Simulation summary

| Crystal | Case | Theory | Remark | Reaction energy, ΔE [eV] |
|---|---|---|---|---|
| near-interface Si-O bond in HfO2/SiO2 on Si(110) | 1.0 Å into the amorphous SiO2 from interface 1, the upper (110) face of Si against SiO2, total charge 0, reaction: among the atoms of Si-O + HF, a step that breaks O-H and F-H and forms O-H, Si-F, O-Hf and Si-F | HSE06 | one path at one site in one model; an end point may not be fully relaxed; not checked against measurements | 0.48 |
| a Ga dangling bond (backed by three N) near the interface of SiO2 on the polar faces of GaN | 0.7 Å into the GaN from interface 1, the Ga face, (0001), of GaN against SiO2, total charge 0, reaction: among the atoms of Ga-H + H′2, a step that breaks Ga-O, Ga-H and H-H and forms Ga-H and H-H | HISS | one path at one site in one model; the products have a lower arrangement; not checked against measurements | 0.52 |
| Ge_2O≡Ge dangling bond near the Ge(001)/HfO2 interface | 0.4 Å into the Ge from interface 2, the lower (001) face of Ge against HfO2, total charge 0, reaction: Ge-H → bare Ge + H in a nearby bond | HSE06 | one path at one site in one model; not checked against measurements | 1.22 |
| Si• with Ge, O and Si back bonds near the interface of HfO2/SiO2 on Si0.5Ge0.5(001) coherently strained to Si | 0.4 Å into the Si0.5Ge0.5 from interface 4, the lower (001) face of Si0.5Ge0.5 against SiO2, total charge 0, reaction: Si-H + H2O → Si-OH + H2 | HSE06 | one path at one site in one model; the molecule starts bonded to another atom; the products have a lower arrangement; not checked against measurements | 0.98 |
| a regular Ga-O bond near the interface of Al2O3 on GaN(0001) | 0.1 Å into the amorphous Al2O3 from interface 1, the Ga face, (0001), of GaN against Al2O3, total charge 0, reaction: among the atoms of Ga-O + HF, a step that breaks Ga-O, Al-F, O-H and Al-F and forms Ga-F, O-H, O-Al and O-Al | RPBE | one path at one site in one model; not checked against measurements | 1.43 |